Simulation summary

| crystal | symmetry | system | functional | remark | result |
|---|---|---|---|---|---|
| pristine CoSi2(111) terminated by a complete Si–Co–Si triple layer | - | surface Si atom (bonded to 3 Co and 3 Si, and to O and C of the adsorbate; 0.2 Å below the adsorbate-free surface's top heavy atom) beside reacted Co2(CO)8 (split into 2 × C4CoO4 (on Co and Si)), at a coverage of 0.91/nm² | RPBE ΔSCF on r²SCAN+rVV10 geometries | its lab check passed, but had no case like this; other products may be lower | Si 2p3/2 core-electron binding energy (CEBE) from EF on a scale anchored to one measured line 100.16 eV; silicon 2p3/2 core-electron binding energy shift (ΔCEBE) from the same level in the substrate 0.66 eV |
| reaction Ti(N(CH3)2)(NH3)* → Ti(N(CH3)2)(NH2)* + H* on N/Ti-terminated TiN(100) | - | - | optB88-vdW//rev-vdW-DF2 | the same calculation in rev-vdW-DF2 missed its lab check; the barrier may be too low, as DFT didn't follow the whole path | activation energy from the adsorbed reactant 0.40 eV |
| amorphous SiO2 with 4.1 OH per nm² | - | reaction O-H* + Ru(acac)3 → O-Ru(acac)2* + Hacac (Ru(acac)3 = tris(acetylacetonato)ruthenium) at a full inhibitor layer of bis(dimethylamino)dimethylsilane (bound by SiMe2(NMe2)2 + H* → SiC4H12N* + C2H7N; 2.1 per nm²), less one molecule per cell,, 1.45 nm² cell, gas at 10 Pa | transition-state theory on rev-vdW-DF2//r²SCAN+rVV10 | not checked against measurements; one patch of a glass that a learned potential made; the reference layer relaxed to a lower form; the slab has a lower form; with estimated vibrations | log10(net TOF / s⁻¹) at 150 °C, without competing reactions -9.3; log10(net TOF / s⁻¹) at 250 °C, without competing reactions -8.1; log10(net TOF / s⁻¹) at 350 °C, without competing reactions -7.5 |
| OSG (SiCOH) with one methyl group per three Si atoms (modeled as Si30C10O55H30) | - | one Cl2 molecule, lowest-energy interstitial site of one cell, centre 2.39 Å from the nearest pristine host atom, shortest contact with the host Cl···H 2.69 Å | r²SCAN on r²SCAN+rVV10 geometries | not checked against measurements; the glass is a bond-switching model | solution energy (relative to the free gas, negative if bound) -0.13 eV |
| Si-N bond scission by aqueous HF in Si(NH2)3-NHSi(NH2)3 (a model cluster for Si3N4) | - | 3 additional explicit water molecules, 1 M etchant, associative mechanism | ωB97M-V/SMD//B3LYP-D4 | this method missed its lab check; in ωB97M-V/SMD it lies below a neighboring minimum, so is no barrier from that side | Gibbs free energy of the second transition state (H transfer) relative to the separated reactants at 25 °C -8.8 kJ mol⁻¹ |
| a 4-layer stack of InSe in AbbA BccB AbbA BaaB stacking | - | sites lettered from the bottom, anions in capitals | rev-vdW-DF2 | not checked against measurements | van der Waals gap between the facing atomic planes of layers 1 and 2 from the bottom 3.008 angstrom; van der Waals gap between the facing atomic planes of layers 2 and 3 from the bottom 3.004 angstrom; van der Waals gap between the facing atomic planes of layers 3 and 4 from the bottom 3.079 angstrom |
| product complex of the gas-phase silylation Ru(dmpd)2 + SiH4 → Ru(SiH3)(dmpd) + Hdmpd | - | singlet; Hdmpd: 2,4-dimethyl-1,3-pentadiene, dmpd: 2,4-dimethylpentadienyl | ωB97M-V//ωB97X-D3(BJ) | not checked against measurements | enthalpy change from the free reactants at 298 K -80.0 kJ mol⁻¹ |
| the gas-phase ion-pair formation e⁻ + GaF2I → GaFI⁺ + F⁻ + e⁻ | - | - | ωB97M-V//ωB97X-D3(BJ) | not checked against measurements | 0 K thermochemical limit for the reaction 9.83 eV |
| gaseous SeMe(SiH3) | - | name: methyl(silyl)selenium | ωB97M-V//ωB97X-D3(BJ) | not checked against measurements; spin-contaminated | vertical detachment energy of the anion (weakly bound fragments) 2.67 eV |
| gas-phase dissociation SiMe3(NiPr2)⁺ → SiMe3⁺ + NiPr2 | - | - | ωB97M-V//ωB97X-D3(BJ) | not checked against measurements | energy of dissociation at 0 K 2.83 eV |
| a shorted capacitor of tetragonal (P4mm) PbTiO3 (001) between Pt(001) electrodes | - | 17 cation planes thick, ending in PbO, at -3% biaxial strain, fcc Pt strained to fit the film, abrupt single-domain model, planes counted from the interface that the polarization points away from | r²SCAN+rVV10 | not checked against measurements | PDOS of cation plane 13 at the Fermi level 8.9e-05 per eV per cation; PDOS of cation plane 14 at the Fermi level 0.00026 per eV per cation; PDOS of cation plane 15 at the Fermi level 0.0021 per eV per cation; PDOS of cation plane 16 at the Fermi level 0.0084 per eV per cation; PDOS of cation plane 17 at the Fermi level 0.069 per eV per cation |
| 4H-silicon carbide | P63mc, #186 | boron–boron complex (BC–BC), 4H polytype, charge +1, spin 1/2, on the quasi-cubic site of C and the quasi-cubic site of C, about C1 symmetry, nucleus: C with 4 Si at 1.88 to 1.90 Å, 3.24 Å from the atom with the most spin | HSE06 | probably depends on the cell's size | smallest-magnitude principal component of the carbon-13 HFC tensor -0.86 MHz; principal ¹³C hyperfine coupling constant of intermediate magnitude -0.88 MHz; largest-magnitude principal value of the ¹³C hyperfine tensor 15.4 MHz; part of the ¹³C hyperfine constant a_iso due to core-electron spin polarization -6.14 MHz |